DFT results

Task: estimate the HSE06 hybrid DFT result for substitutional manganese on the silicon site in sinoite (disilicon dinitride oxide) (charge -1, spin 2, about C1 symmetry, nucleus: Mn with 1 O at 1.81 Å and 3 N at 1.87 to 1.96 Å, part of the defect and with the most spin) (remark: transition-metal guests' couplings missed their lab check; the orbital term is left out, and may be large).
Answer: smallest-magnitude principal value of the ⁵⁵Mn hyperfine tensor -65.2 MHz, intermediate-magnitude principal value of the ⁵⁵Mn hyperfine tensor -108 MHz, largest-magnitude principal value of the ⁵⁵Mn hyperfine tensor -157 MHz and core-polarization (CP) term of the ⁵⁵Mn isotropic HFCC -228 MHz